Compound & Space group & Case & Functional & Defect formation energy [eV] \\
\hline
HfMnIr2 & Pmmm & neutral Ir vacancy (site 2 of 2), 32-atom cell, from the pure elements & GGA-PBEsol & 2.69 \\
Fe3 Ru1 Ta2 & P6₃/mmc & neutral Ru antisite on the Fe site, 36 atoms per supercell, pure elements as reference & PET-OMat-S (machine-learned potential) & 0.14 \\